Computed values

compound	space group	case	theory	enthalpy of formation [eV per atom]
cubic BaCuGa	P2₁3	-	r2SCAN meta-GGA	-0.3
tetragonal Co₂V	P4₂/mnm	-	r2SCAN meta-GGA	0.0
Zr3O	P63cm	no spin	r2SCAN meta-GGA	-1.5
orthorhombic magnesium orthostannate (Mg₂SnO₄)	Pbam	-	r2SCAN meta-GGA	-2.5
triclinic Se₁₆V₁₁	P-1	-	GGA-PBEsol	-0.8
tetragonal FeRe₂	I4/mmm	NSP calculation	r2SCAN meta-GGA	0.5
hexagonal Be₂N₂Ti	P6₃/mmc	-	r2SCAN meta-GGA	-1.3
tetragonal Hf₂Hg	I4/mmm	-	r2SCAN meta-GGA	-0.2
rhombohedral STe₄Zn₅	R3m	-	HSEsol	-0.6
cubic La₃N₆O₅PrSi₄	P2₁3	-	r2SCAN meta-GGA	-2.4
K2Hf4Sb4ON	P4/mmm	-	r2SCAN meta-GGA	-1.2
tetragonal Ba₄CsO₄	I4/m	-	r2SCAN meta-GGA	-2.3
orthorhombic palladium phosphide sulfide (PdPS)	Pbcn	-	r2SCAN+rVV10	-0.5
hexagonal Li₂Pt₃Th	P6/mmm	-	r2SCAN meta-GGA	-0.9
trigonal CGaS₂Zr₂	P-3m1	-	r2SCAN meta-GGA	-1.2
Ti2VCrBC3	Cmcm	-	r2SCAN meta-GGA	-0.7
MnAl2	I4/mmm	no spin	r2SCAN meta-GGA	-0.1
trigonal BiKSe₄Zn₂	P-3m1	-	HSE06 hybrid DFT	-0.8
hexagonal Co₃GeNb₂	P6₃/mmc	-	r2SCAN meta-GGA	-0.2
trigonal Ir₃Pd₂Ta	P-3m1	-	r2SCAN meta-GGA	-0.4
tetragonal CrMoO₄	P-42₁m	-	r2SCAN+U	-2.2
orthorhombic RhSr	Pnma	-	r2SCAN meta-GGA	-0.2
tetragonal InN₄TaZn₂	I-42m	-	r2SCAN+rVV10	-0.6
trigonal PdRhTe₂	P-3m1	-	r2SCAN+rVV10	-0.4
hexagonal As₇Nd₂Ni₁₂	P-6	-	r2SCAN meta-GGA	-0.5
KNa5Ra3Ba6Hg3As6S6	P31m	-	r2SCAN meta-GGA	-1.4
orthorhombic CaO₄Ti₂	Cmcm	-	r2SCAN+U	-3.3
monoclinic Al₃Fe₂N₁₂Ta₃Zn₄	Pc	-	r2SCAN meta-GGA	-0.9
monoclinic Mg₄O₁₆TeW₃	P2	-	r2SCAN meta-GGA	-2.4
monoclinic CLu₄N₁₆Si₉Sr₂	Cm	NSP calculation	r2SCAN meta-GGA	-1.4
orthorhombic O₄SbTa	Pna2₁	-	r2SCAN meta-GGA	-2.4
rhombohedral B₁₆Hg₂Mo₂Ta₅Ti₂	R-3m	-	r2SCAN meta-GGA	-0.7